Calculated properties

* Ba3WO6 in C2/m, Rb substituting for Ba (5-fold site), 1 in 12: r2SCAN cell parameter a 10.57 angstrom, cell length b 6.125 angstrom, length of lattice vector c 6.328 angstrom, avg. dopant–NN distance (5 neighbors) 2.915 angstrom, ΔV/V (per-atom volumes) 0.584 %
* monoclinic AuLa2Ge in No. 11: r2SCAN cell parameter a 6.155 angstrom, cell length b 4.505 angstrom, length of lattice vector c 8.601 angstrom
* KHS in Cmcm, As substituting for S, 1 in 8: HSE06 cell parameter a 4.705 angstrom, cell length b 7.145 angstrom, length of lattice vector c 8.545 angstrom, average nearest-neighbor distance at the doped site 1.533 angstrom, ΔV/V (per-atom volumes) 2.797 %
* orthorhombic Ag2LiRbBr4 in No. 23, substitutional Au impurity at the Ag site, 1 out of 8: r2SCAN cell parameter a 7.148 angstrom, cell length b 7.814 angstrom, length of lattice vector c 8.625 angstrom, avg. dopant–NN distance (2 neighbors) 2.443 angstrom, ΔV/V (per-atom volumes) 1.161 %
* trigonal Ti2HfBa3O9 in No. 164, substitutional Sb impurity at the Ti site, 1 out of 6: r2SCAN cell parameter a 5.752 angstrom, length of lattice vector c 7.048 angstrom, avg. dopant–NN distance (6 neighbors) 1.993 angstrom, ΔV/V (per-atom volumes) 1.106 %
* monoclinic Ta2ZrHfSe8 in No. 8, substitutional I impurity at the Se site (site 6 of 8), 1 out of 16: r2SCAN+rVV10 cell parameter a 25.95 angstrom, cell length b 3.640 angstrom, length of lattice vector c 6.336 angstrom, avg. dopant–NN distance (3 neighbors) 2.927 angstrom, ΔV/V (per-atom volumes) 3.001 %
* tetragonal CoRhTa4 in No. 124, substitutional Fe impurity at the Co site, 1 out of 4: r2SCAN cell parameter a 6.171 angstrom, length of lattice vector c 5.089 angstrom, avg. dopant–NN distance (10 neighbors) 2.577 angstrom, ΔV/V (per-atom volumes) 0.102 %
* rock-salt MgSe in Fm-3m, In substituting for Mg, 1 in 27: r2SCAN cell parameter a 5.492 angstrom, avg. dopant–NN distance (6 neighbors) 2.820 angstrom, ΔV/V (per-atom volumes) 1.026 %